DFT results

With r²SCAN, we obtain for a neutral Te monovacancy (VTe) in a sheet of ZrSeTe (36-atom cell, from the pure elements) a formation enthalpy of 2.3 eV.
With HSE, we obtain for N substituting for C (next to 4 Si) in Ge3Si11C2 [P1] (1 in 4) a substitution energy of -0.8 eV.
With r²SCAN, we obtain for a neutral C vacancy (site 2 of 3) in Zr6C5O [C2/m] (36-atom cell) an avg. 1NN radial relaxation around the defect (+ outward, − inward) of 0.096 Å and a maximum displacement of a host atom from its unrelaxed position of 0.117 Å.
With GGA-PBEsol, we obtain for Al incorporated on the Mg sublattice (AlMg) in orthorhombic IrMgP [Pnma] (1 in 8) a density of states within about 0.4 eV of the Fermi energy of 0.341 states/eV per atom.
With vdW-DF3-opt2, we obtain for the (1 0 1) surface of tetragonal Bi2CoHf4 [I4/mcm] (11.5 Å film) a density of states within about 0.2 eV of the Fermi energy of 0.871 states/eV per atom.
With HSE, we obtain for AuCuGe4P4 [P2/c] a calculated bandgap of 0.0 eV.
Calculations on a neutral Pd-on-Sr antisite (PdSr) (16-fold site) in monoclinic AuPd8Sr3 [C2/m] (36-atom cell) with GGA-PBEsol yield a density of states within about 0.4 eV of the Fermi energy of 0.751 states/eV per atom.
With PET-OMAD-S (machine-learned potential), we obtain for monoclinic Al2Ga5InN2P6 [Cm] a v_L (polycrystal) of 5.923 km/s, a transverse wave speed c_T in a polycrystalline solid of 3.188 km/s and a Debye temperature (elastic) of 400.5 K.
With TASK, we obtain for Te substituting for S (next to 3 Cd and 1 Zn) in Cd3Zn2S2Se3 [R3m] (25% Te) a calculated widest gap in the density of states around E_F of 0.922 eV and a calculated gap between the highest occupied and lowest unoccupied levels of 0.922 eV.
With HSE, we obtain for the (1 0 0) surface of monoclinic TiHf2Mg3N6 [C2/m] (6.6 Å film) a specific surface energy of 1.2 J/m².
With GGA-PBEsol, we obtain for a neutral Ru-on-vanadium antisite (Ru_V) in cubic PdRuV6 [Pm-3] (32-atom cell) a density of states within about 0.4 eV of the Fermi energy of 0.980 states/eV per atom.
Calculations on the (101) surface of Ir2Rh [P4/mmm] (10.5 Å film) with r²SCAN yield a specific surface energy of 2.8 J/m².
Calculations on Bi incorporated on the S sublattice (BiS) (site 1 of 3) in hexagonal AlLa3BeS7 [P63] (1 in 28) with optB86b-vdW (remark: doubtful: it includes the strain energy of another functional's geometry) yield a substitution energy of 4.7 eV.
With GGA-PBEsol, we obtain for trigonal In2AuNi [P-3m1] an E_f of -0.2 eV/atom.
Calculations on the (10-10) surface of trigonal Nb2ZrCN2 [P-3m1] (10.9 Å film) with TM yield a workfunction of 4.1 eV.
Calculations on orthorhombic PtTa [Pmma] with r²SCAN yield a mean atomic volume of 16 Å³ per atom.
With GGA-PBEsol, we obtain for a neutral K monovacancy (VK) in tetragonal CuAgK2F6 [I4/mmm] (30-atom cell) a density of states within about 0.4 eV of the Fermi energy of 0.320 states/eV per atom.
With OFR2, we obtain for the (1 1 0) surface of tetragonal CuY2Ca [P4/mmm] (12.4 Å film) (remark: doubtful: it includes the strain energy of another functional's geometry) a specific surface energy of 0.8 J/m².
Calculations on a thin (001)-oriented layer of WTa2 (about 10 Å thick, with Ti for the outermost Ta) with GGA-PBEsol yield a workfunction of 3.3 eV.
With HISS, we obtain for S incorporated on the O sublattice (SO) in a sheet of nickel dioxide (NiO2) (1 in 24) (remark: doubtful) an electron affinity χ of 6.3 eV.
With HISS, we obtain for the (001) surface of Ag2ZnF5 [Cmcm] (10.6 Å film) a density of states within about 0.2 eV of the Fermi energy of 0.485 states/eV per atom.
With optB88-vdW, we obtain for the (10-10) surface of HfNiGa [P-62m] (5.9 Å film) a density of states within about 0.2 eV of the Fermi energy of 1.053 states/eV per atom.
With vdW-DF3-opt1, we obtain for the (11-20) surface of CsZnAs [P-6m2] (6.3 Å film) an electron affinity χ of 2.6 eV.
With r²SCAN, we obtain for the (1 0 0) surface of tetragonal InPd2Tb2 [P4/mbm] (3.8 Å film) (remark: doubtful: the cell isn't fully relaxed) a density of states within about 0.2 eV of the Fermi energy of 1.490 states/eV per atom, a spin polarisation near the Fermi level of -53.80 % and a largest atomic spin magnetic moment of 5.895 μ_B.